DFT results

## baddeleyite-type hafnia, sulfur substituting for oxygen, charge +1, spin 1/2, on the O site with 3 Hf at a mean 2.08 Å, about C1 symmetry, nucleus: O with 4 Hf at 2.16 to 2.28 Å, 2.82 Å from the atom with the most spin
r2SCAN on HSE06 geometries results
remark: this charge is never the stable one
¹⁷O CQ: -0.61 MHz
net unpaired spin inside the atomic Voronoi polyhedron: 0.055 electrons

## low quartz (silicon dioxide), tin substituting for silicon complexed with an oxygen self-interstitial, charge +1, spin 1/2, about C1 symmetry, nucleus: O with 1 O at 1.32 Å and 1 Sn at 2.20 Å, part of the defect and with the most spin
r2SCAN on HSE06 geometries results
¹⁷O CQ: 14.7 MHz
net unpaired spin inside the atomic Voronoi polyhedron: 0.558 electrons

## corundum (aluminum oxide), carbon substituting for aluminum complexed with a vacant aluminum site, charge +1, spin 3/2, about C1 symmetry, nucleus: O with 4 Al at 1.85 to 2.07 Å, 2.44 Å from the atom with the most spin
DD-PBE0 on HSE06 geometries results
remark: a state with opposed spins is lower; the ground state is unsure; the sign means little, as η is near 1
¹⁷O CQ: 0.79 MHz